clean W(110), surface W atom (bonded to 10 W, and to C of the adsorbate; level with the adsorbate-free surface's top heavy atom; one of 3 alike) beside the adsorbed product of the step AlMe* → Al* + Me* (earlier: AlMe3 monomer dissociates at its bond to Me, then the fragment gives Me to the face), coverage 0.88 per nm² by r2SCAN ΔSCF on r2SCAN+rVV10 geometries (remark: its lab check passed, but had no case like this; the product may have lower forms) → EB(W 4f7/2) (EF = 0, calibrated to one experimental line) 31.20 eV, binding energy offset of the tungsten 4f7/2 photoemission peak from the substrate's own peak -0.20 eV, ΔBE_initial(W 4f7/2) vs. substrate peak -0.09 eV, ΔBE_final(W 4f7/2) vs. substrate peak -0.11 eV